Q: What does r²SCAN on HSE06 geometries give for the (N_O–H_i) defect complex in c-In2O3 (charge +1, spin 1/2, about C1 symmetry, nucleus: H with 1 O at 0.98 Å, part of the defect, 3.83 Å from the atom with the most spin) (remark: this charge is never the stable one)?
A: The isotropic ¹H hyperfine coupling a is -0.66 MHz, the axial ¹H hyperfine coupling b (A∥ = a + 2b) is 1.06 MHz and the net spin on the atom (in its Voronoi cell) is 0.000 electrons.

Task: estimate the r²SCAN on HSE06 geometries result for interstitial H next to interstitial O in InGaZnO4 (P2/m) (Ga and Zn ordered in rows, charge 0, spin 1/2, about C1 symmetry, nucleus: H with 1 O at 0.97 Å, part of the defect, 2.7 Å from the atom with the most spin) (remark: this charge is never the stable one).
Answer: isotropic ¹H hyperfine coupling a -11.1 MHz, axial ¹H hyperfine coupling b (A∥ = a + 2b) 8.53 MHz and net spin on the atom (in its Voronoi cell) 0.004 electrons

Q: What does DD-PBE0 on HSE06 geometries give for F on O's site next to interstitial H in monoclinic HfO2 (P21/c) (charge -1, spin 1/2, on the O site with 3 Hf at a mean 2.08 Å, about C1 symmetry, nucleus: H with 2 Hf at 2.00 to 2.05 Å, 1 F at 2.14 Å and 3 O at 2.20 to 2.25 Å, part of the defect, 3.11 Å from the atom with the most spin) (remark: this charge is never the stable one)?
A: The isotropic ¹H hyperfine coupling a is -0.26 MHz, the axial ¹H hyperfine coupling b (A∥ = a + 2b) is 0.92 MHz and the net spin on the atom (in its Voronoi cell) is 0.001 electrons.

Task: estimate the DFT-HSE06 result for the (C_Si–H_i) defect complex in diamond cubic Si (charge 0, spin 1/2, about C3v symmetry, nucleus: H with 1 C at 1.12 Å, part of the defect, 2.14 Å from the atom with the most spin).
Answer: isotropic ¹H hyperfine coupling a -27.5 MHz, axial ¹H hyperfine coupling b (A∥ = a + 2b) 17.5 MHz, net spin on the atom (in its Voronoi cell) 0.129 electrons, net s spin on the atom (in its PAW sphere) -0.006 electrons and net p spin on the atom (in its PAW sphere) 0.009 electrons